Computed values

We ran r2SCAN on monoclinic zirconium molybdate (C2/c, monoclinic) (-2% uniaxial strain along [100]) and found that its static εr is 13.
When Ga4Pd3Y (P4/mmm, tetragonal) is calculated with r2SCAN, the density of states within about 0.2 eV of the Fermi energy is 0.458 states/eV per atom.
We ran PBEsol on Au2Pt4Cd3Mg3 (I4/mmm, tetragonal) and found that its transverse wave speed cT in a polycrystalline solid is 1.885 km/s and its Debye temperature (elastic) is 247.2 K.
When Ga6AgLa (P4/mmm, tetragonal) is calculated with HSE06, the formation energy per atom is -0.4 eV atom⁻¹.
When Ga2CuAgSeSTe2 (P1, triclinic) is calculated with HSE06, the calculated electronic band gap is 1.3 eV.
When Sc2CdS4 (spinel, Fd-3m) is measured, the optical gap is 2.3 eV (optical absorption). When Sc2CdS4 (P-42m, tetragonal) is calculated with LDA, the calculated electronic band gap is 2.0 eV.
When PdTa2 (I4/mmm, tetragonal) is calculated with PBEsol, the formation energy per atom is -0.2 eV atom⁻¹.
When PdMgO3 (R-3, rhombohedral) is calculated with AM05 (remark: doubtful: it includes the strain energy of another functional's geometry), the formation energy per atom is -1.3 eV atom⁻¹.
We ran HSE06 on Na2MoOF5 (I4mm) (remark: without LO-TO splitting) and found that its highest-frequency Γ mode without LO–TO splitting is 1000 cm-1.
We ran r²SCAN+D3(BJ) on Nb3ZrS8 (P-3m1, trigonal) and found that its formation energy per atom is -1.4 eV atom⁻¹.
We ran HSE06 on LiCu2Si (Fm-3m) (remark: without LO-TO splitting) and found that its highest-frequency Γ mode without LO–TO splitting is 428 cm-1.
When BiRuTiLi (F-43m, cubic) is calculated with HSE06, the calculated direct band gap is 1.629 eV.